Calculated properties

formula  system  method  remark  result
H-terminated Si(110) (one H per top-layer Si atom)  reaction Si3H8 → SiH2(SiH3)* + SiH3* (opening one of the surface's Si-Si bonds), lateral cell area: 1.25 nm²  r²SCAN+rVV10  not checked against measurements  reaction energy before product desorption, relative to the separated reactants, with the surface annealed 0.75 eV
β-Si3N4(0001) with 6.0 OH and 6.0 NH per nm², carrying the product of O-H* + Ru(acac)2(CO)2 → O-Ru(acac)(CO)2* + Hacac  reaction Ru(acac)(CO)2* + H2 → RuH(CO)2* + Hacac, 1.50 nm² cell, gas at 10 Pa  transition-state theory on r²SCAN+rVV10  not checked against measurements; the precursor's own reaction is doubtful; the slab has a lower form  log10[k_des(product) (s⁻¹)] at 250 °C 6.5; log10 of the reaction probability at 250 °C -7.3
a-HfO2 (6.7 OH/nm²)  HfCl4 adsorbed on a full inhibitor layer of trichloro(propyl)silane (bound by Si(nPr)Cl3 + H* → SiC3H7Cl2* + HCl; 2.5 per nm²), less one molecule per cell,, lateral cell area: 1.19 nm²  transition-state theory on rev-vdW-DF2//r²SCAN+rVV10  not checked against measurements; one patch of a glass that a learned potential made; with estimated vibrations  Arrhenius activation energy of molecular desorption at 250 °C 1.49 eV; log10 of the rate constant for non-dissociative desorption in s⁻¹ at 150 °C 0.6; log10 of the rate constant for non-dissociative desorption in s⁻¹ at 250 °C 4.0; log10 of the rate constant for non-dissociative desorption in s⁻¹ at 350 °C 6.3
bare TiN(100)  reaction [C6H6N]* + ZnEt2 → Et* + [C6H6N]ZnEt (ZnEt2 = diethylzinc) at a full inhibitor layer of aniline (bound by aniline → C6H6N* + ½ H2; 4.5 per nm²), 1.78 nm² cell, gas at 10 Pa  transition-state theory on optB88-vdW//r²SCAN+rVV10  not checked against measurements; from a constrained structure, not a true saddle; with estimated vibrations  log10(r_net / s⁻¹) per site at 150 °C, competing reactions neglected -19.8; log10(r_net / s⁻¹) per site at 250 °C, competing reactions neglected -15.9; log10(r_net / s⁻¹) per site at 350 °C, competing reactions neglected -13.3
clean Ru(0001) surface  reaction Ru(EtCp)2 → C14H17Ru* + H* (by C-H scission; Ru(EtCp)2 = bis(ethylcyclopentadienyl)ruthenium) at a full inhibitor layer of 1-hexene (bound by BuCHCH2 → C6H11* + ½ H2; 4.4 per nm²), lateral cell area: 1.57 nm²  r²SCAN+rVV10  -  Bader charge on the reacting C atom in the transition state -0.18 e; Bader charge on the reacting H atom in the transition state -0.04 e
clean Co(0001) surface  reaction CoCp(CO)2 → Co(C5H5)(CO)* + CO* (CoCp(CO)2 = dicarbonyl(cyclopentadienyl)cobalt), lateral cell area: 0.84 nm²  r²SCAN+rVV10  -  Bader charge on the reacting C atom in the transition state 0.53 e
amorphous Ta2O5 with 4.7 OH per nm², carrying the product of O-H* + Ru(acac)2(CO)2 → O-Ru(acac)(CO)2* + Hacac  H2 adsorbed, 1.27 nm² cell  ωB97M-V//r²SCAN+rVV10  not checked against measurements; one patch of a glass that a learned potential made; the precursor's own reaction is doubtful; the reference surface relaxed to a lower form; the slab has a lower form  molecular adsorption energy, E(surface + molecule) − E(surface) − E(molecule) -0.10 eV
amorphous MoO3, OH coverage 4.1 nm⁻² (native MoOx model)  reaction O-H* + Ru(EtCp)2 → O-Ru(EtCp)* + EtCpH (Ru(EtCp)2 = bis(ethylcyclopentadienyl)ruthenium) at a full inhibitor layer of ethanol (bound by EtOH + OH* → C2H5O* + H2O; 3.4 per nm²), less one molecule per cell,, lateral cell area: 1.46 nm²  rev-vdW-DF2//r²SCAN+rVV10  not checked against measurements; from a constrained structure, not a true saddle; one patch of a glass that a learned potential made; the adsorbed precursor is ionized, so this holds only at about one per cell  activation barrier from the adsorbed state 1.49 eV
bare Cu(111)  reaction Ru(EtCp)2 → C14H17Ru* + H* (by C-H scission; Ru(EtCp)2 = bis(ethylcyclopentadienyl)ruthenium) at a full inhibitor layer of butyl(dimethylamino)dimethylsilane (bound by SiMe2(nBu)(NMe2) → SiC8H20N* + ½ H2; 1.3 per nm²), 1.48 nm² cell, gas at 10 Pa  transition-state theory on rev-vdW-DF2//r²SCAN+rVV10  not checked against measurements; an unconfirmed saddle; assumes that the H is carried off; with estimated vibrations  log10(r_net / s⁻¹) per site at 150 °C, competing reactions neglected -12.9; log10(r_net / s⁻¹) per site at 250 °C, competing reactions neglected -10.6; log10(r_net / s⁻¹) per site at 350 °C, competing reactions neglected -8.9
hydroxylated m-ZrO2(-111) surface (4.5 bridging OH/nm²)  reaction O-[C5H13O2Si]* + MoCl5 → O-MoCl4* + [C5H13O2Si]Cl* at a full inhibitor layer of trimethoxy(propyl)silane (bound by Si(nPr)(OMe)3 + H* → SiC5H13O2* + CH4O; 2.3 per nm²), less one molecule per cell,, 1.33 nm² surface unit cell, gas-phase pressure of 10 Pa  transition-state theory on rev-vdW-DF2//r²SCAN+rVV10  not checked against measurements; an unconfirmed saddle; other bonds change too; with estimated vibrations  log10 of the rate constant from the adsorbed state in s⁻¹ at 400 °C 7.3
Si0.5Ge0.5(100) whose mixed Si-Ge dimers bear OH on Si and H on Ge, on alternating sides of the row  reaction Ge-H* + RuO4 → Ge-(RuO4·H)*, 1.22 nm² surface unit cell, gas-phase pressure of 10 Pa  transition-state theory on HSE06-D3(BJ)//r²SCAN+rVV10  r2SCAN+rVV10 missed its lab check on sticking probabilities; a lower, reacted state exists; its electronic state is in doubt; one random arrangement of the alloy  log10 of the rate constant of the reverse reaction in s⁻¹ at 250 °C -17.6; log10 of the reaction probability at 250 °C 0.0
Cu2O(100) with 5.6 bridging OH per nm² (a model of copper's native oxide), carrying the product of O-H* + Ru(EtCp)(NC4H4) → O-Ru(EtCp)* + pyrrole  H2 adsorbed, lateral cell area: 1.43 nm²  transition-state theory on optB88-vdW//r²SCAN+rVV10  not checked against measurements; the precursor's own reaction is doubtful  Arrhenius activation energy of molecular desorption at 250 °C 0.04 eV; log10 of the rate constant for non-dissociative desorption in s⁻¹ at 150 °C 12.7; log10 of the rate constant for non-dissociative desorption in s⁻¹ at 250 °C 12.8; log10 of the rate constant for non-dissociative desorption in s⁻¹ at 350 °C 12.8; log10 of the rate constant for non-dissociative desorption in s⁻¹ at 450 °C 12.9